DFT results

| Formula | Space group | System | Functional | Result |
|---|---|---|---|---|
| Cs2PtCl6 | Fm-3m | - | GGA-PBE | maximum zone-centre phonon frequency ω_max of the modelled cell 317.7 1/cm |
| InGaPAs | Pmc21 | - | PET-MAD-S 1.6+D3(BJ) (machine-learned potential) | maximum zone-centre phonon frequency ω_max of the modelled cell 352.7 1/cm |
| Sr5CaSnGeO2 | Amm2 | - | GGA-PBEsol | maximum zone-centre phonon frequency ω_max of the modelled cell 331.7 1/cm; energy of mixing ΔE_mix (reference states: Sr6SnGeO2 and Ca6SnGeO2, both in space group P4/mmm) 6.526 meV atom⁻¹ |
| W3TeS5 | - | sheet | GGA-PBEsol | maximum zone-centre phonon frequency ω_max of the modelled cell 421.9 1/cm |
| Hf2SnSiO8 | Pm | - | MACE-MPA-0+D3(BJ) (machine-learned potential) | maximum zone-centre phonon frequency ω_max of the modelled cell 836.3 1/cm |
| ZnAlGaSe4 | I-4 | - | r2SCAN meta-GGA | maximum zone-centre phonon frequency ω_max of the modelled cell 366.8 1/cm |
| Hg4Se3S | P-43m | - | revPBE | maximum zone-centre phonon frequency ω_max of the modelled cell 226.1 1/cm; energy of mixing ΔE_mix (reference states: HgS and HgSe, both in space group F-43m) 3.478 meV atom⁻¹ |
| LaScTa2O8 | C2 | - | MACE-MPA-0 (machine-learned potential) | maximum zone-centre phonon frequency ω_max of the modelled cell 766.4 1/cm |
| Ba2ZrTiO6 | Fm-3m | - | GGA-PBE | maximum zone-centre phonon frequency ω_max of the modelled cell 747.2 1/cm |
| MgZnCdO3 | Cm | - | r2SCAN meta-GGA | maximum zone-centre phonon frequency ω_max of the modelled cell 584.6 1/cm; energy of mixing ΔE_mix (reference states: MgZn2O3 and MgCd2O3, both in space group P3m1) 0.832 meV atom⁻¹ |
| Rb2Sn2Cl5Br | Cmmm | - | GGA-PBEsol | maximum zone-centre phonon frequency ω_max of the modelled cell 229.8 1/cm; orientationally averaged effective hole mass (harmonic average) 0.065 mₑ |
| Pb2CaWO6 | I4/m | - | MACE-MPA-0 (machine-learned potential) | maximum zone-centre phonon frequency ω_max of the modelled cell 779.8 1/cm |
| Ge2TeS | Pm | - | DFT-LDA | maximum zone-centre phonon frequency ω_max of the modelled cell 227.2 1/cm; energy of mixing ΔE_mix (reference states: GeTe and GeS, both in space group R3m) 66.83 meV atom⁻¹ |
| CsKF2 | P4/mmm | - | PET-MAD-S 1.6 (machine-learned potential) | maximum zone-centre phonon frequency ω_max of the modelled cell 214.2 1/cm |
| Pt2SiGe | Pmc21 | - | PET-OMat-S (machine-learned potential) | maximum zone-centre phonon frequency ω_max of the modelled cell 369.8 1/cm; energy of mixing ΔE_mix (reference states: PtSi and PtGe, both in space group Pnma) 17.75 meV atom⁻¹ |
| FeVO3 | R3c | - | PET-OMat-S (machine-learned potential) | maximum zone-centre phonon frequency ω_max of the modelled cell 711.9 1/cm |